RPBE//r2SCAN+rVV10 run on restructured, hydroxylated tetragonal-phase SrTiO3(001) slab, SrO-terminated, with OH bridging pairs of Sr and lattice OH, with 5.0 HCl per square nanometre adsorbed, removal of one surface atom as H2O(g), 1.21 nm² surface cell (remark: not checked against measurements; a rebuilt layer, which a real surface needn't reach; an upper bound) finished: E_rem, lowest value among the sites found, any ligands sourced from the surface = 0.49 eV
r2SCAN molecular dynamics run on bare (0001) face of Ru, one impact of a neutral 5 eV Cl atom, perpendicular incidence, nominal impact point 0.1 Å from the topmost Ru, incidence axis 0.10 Å from Ru in the top layer and 1.48 Å from Ru 2.0 Å below that layer, T_s = 0 K (remark: one trajectory, not a mean) finished: maximum depth d_max of Cl below the topmost host atom (negative above it) = -1.61 Å, shortest distance reached between the projectile and any ruthenium atom = 1.66 Å, maximum Ru recoil energy in the slab = 4.75 eV
r²SCAN run on magnesia (MgO), (B_Mg–Na_Mg) defect complex, charge -1, Cs symmetry, local vibrational mode: the 3rd highest of 3 (remark: may lie within the host's longitudinal optical band) finished: tilt of the defect B atom's oscillation direction away from ⟨100⟩ = 4 deg
HISS run on monoclinic ZrO2 (P21/c), Pb on Zr's site, net spin 1 μB at charge -1 and 0 μB at charge -2 (remark: one charge is never the lowest (negative U); such barriers missed their lab check, and real ones can be far lower) finished: classical thermal barrier for electron capture from the 1D configuration-coordinate model, starting charge state -1 = 0.55 eV, Marcus barrier for conduction-band electron capture by the -1 charge state = 0.53 eV
r²SCAN run on amorphous InGaO_x (In/Ga = 1/1), Ga atom (bonded to 4 O; 3.61 Å from the defect) at an O vacancy with one H 3.4 Å away (charge -1; as H on metal; the missing O was bonded to 3 In and 1 Ga; the metals nearest to the vacant site are In at 1.5 Å, In at 2.0 Å, Ga at 2.2 Å, In at 3.3 Å and Ga at 3.6 Å) (remark: such values missed their lab check; a learned potential made the glass; metals trap two of the electrons, and in HSE06 such forms are almost never as stable as charge +1; the sign means little, as η is near 1) finished: ⁷¹Ga quadrupolar coupling constant C_Q = 14.1 MHz, EFG tensor asymmetry = 0.92
r²SCAN run on amorphous Ga-Zn oxide (Ga:Zn = 5:1), O atom (bonded to 3 Ga; 2.71 Å from the defect) at an O vacancy with one H 2.1 Å away (charge -1; as H on metal; the missing O was bonded to 3 Ga; the metals nearest to the vacant site are Ga at 1.5 Å, Ga at 1.6 Å, Ga at 2.1 Å, Ga at 3.2 Å and Zn at 3.3 Å) (remark: such values missed their lab check; a learned potential made the glass; metals trap two of the electrons) finished: oxygen-17 quadrupolar coupling C_Q = 5.15 MHz, EFG tensor asymmetry = 0.09
PW6B95-D3(BJ)//ωB97X-D3(BJ) run on gas-phase oxidative addition Mo(EtCp)2 + CH4 → MoH(EtCp)2(CH3) (remark: the same calculation in ωB97M-V missed its lab check on activation energies) finished: ΔH‡ (298 K, singlet path, vs. separated reactants) = 52.1 kJ mol⁻¹
PBEsol run on Zn in fcc Cu at the Σ = 11 symmetric tilt boundary, GB plane (332), rotation axis [1-10], solute coverage of one atom per 1.20 nm² (remark: only its sign in r2SCAN was checked against measurements) finished: free-surface minus interface segregation energy per solute atom (Rice-Wang, negative = embrittling), with the most stable site on either fracture surface = -0.15 eV
PBEsol ΔSCF on r2SCAN+rVV10 geometries run on SiO2 (amorphous, 4.1 surface OH per nm²), surface O atom (bonded to Si, and to B of the adsorbate; 0.5 Å below the adsorbate-free surface's top heavy atom; one of 2 alike) beside the adsorbed product of the step O-H* + O-B(OH)2* → (O)2B(OH)* + H2O (earlier: BCl3 binds at O-H and loses Cl as HCl, then H2O replaces the grafted group's Cl with OH, releasing HCl (twice)), adsorbed at a surface density of 0.69 × 10¹⁴ per cm² (remark: its lab check passed, but had no case like this; one small patch, and a learned potential made the glass; the surface is metastable, as it has a lower form; the product may have lower forms) finished: E_B(O 1s) (adsorbate-free surface E_vac = 0, calibrated to one experimental line) = 538.57 eV, O 1s binding energy shift relative to the substrate peak = 0.41 eV
HSE06 run on wurtzite beryllia (P6_3mc, No. 186), Se_O (remark: an unsure finite-size correction; the carriers may be the host's own; a charge may not be stable; the host's gap may be too narrow) finished: (6+/4+) level relative to the valence band maximum = 0.32 eV, (6+/4+) level's depth below the conduction band minimum = 9.24 eV
r²SCAN run on AlOs (Pm-3m, No. 221), free-standing 2.33 nm thick (110) film, 11-layer slab at 300 K, current in the [001] direction, from site projections within atomic spheres finished: G_layer/G_total (ballistic, layer 1 from the top, Al/Os) = 10.9 %, G_layer/G_total (ballistic, layer 2 from the top, Al/Os) = 9.4 %, G_layer/G_total (ballistic, layer 3 from the top, Al/Os) = 7.7 %, G_layer/G_total (ballistic, layer 4 from the top, Al/Os) = 8.7 %, G_layer/G_total (ballistic, layer 5 from the top, Al/Os) = 8.8 %, G_layer/G_total (ballistic, layer 6 from the top, Al/Os) = 8.8 %
ωB97M-V/C-PCM//B3LYP-D4 run on the aqueous oxidation of the Si-C bond of Si(OH)2F-CH2SiH3 (a cluster model of SiC or SiCO) by H2O2 with F⁻, 3 further explicit waters, etchant at 1 mol/L, its parts already together, multistep oxidation (remark: this method missed its lab check; probably too high, as this functional overestimates saddles with a long O-O bond) finished: second-transition-state Gibbs free energy relative to the reactant asymptote, C-O forms, Si-C breaks, O-O breaks and H transfer, 25 °C = 141.3 kJ mol⁻¹
rev-vdW-DF2 run on unmodified tungsten (110), ordered monolayer of the phosphonic acid C6H2F5O3P (R-PO(OH)2 → RPO3H* + ½ H2, R = pentafluorophenyl), 2.83 molecules/nm², 1 per cell (remark: not checked against measurements) finished: average reaction energy per adsorbate (uncoated surface and gas as reference, negative = favourable) = -2.87 eV, SAM formation energy per area vs the unfunctionalized surface and gas-phase precursor (favorable when negative) = -8.1 eV/nm², Φ_bare = 5.07 eV
r2SCAN ΔSCF on r2SCAN+rVV10 geometries run on fluorinated m-HfO2(-111) at a coverage of 18.3 F atoms nm⁻², O atom (bonded to O) of intact adsorbed O3, adsorbed at a surface density of 0.76 × 10¹⁴ per cm² (remark: its lab check passed, but had no case like this; the surface is metastable, as it has a lower form) finished: initial-state component of the O 1s binding energy shift with respect to the substrate line = 2.86 eV
r2SCAN+rVV10 run on (100) face of β-ZrF4, top Zr atom (originally bonded to 6 F) carrying 3 OH (the surface has 3 F fewer), 1.54 nm² surface cell finished: Bader charge of the Zr atom = 2.80 e, total Bader charge of the ligands = -1.88 e, Zr atom outward displacement = 0.06 Å, bond length from the Zr atom to its nearest bonded surface atom = 2.09 Å, number of unbroken bonds between the Zr atom and the surface = 3
r2SCAN+rVV10//rev-vdW-DF2 run on bond cleavage in adsorbed SiH2I2 yielding SiH2I* + I* on the Mo/Si termination of tetragonal MoSi2(110) (remark: not checked against measurements) finished: ΔE_rxn (species adsorbed separately) = -0.07 eV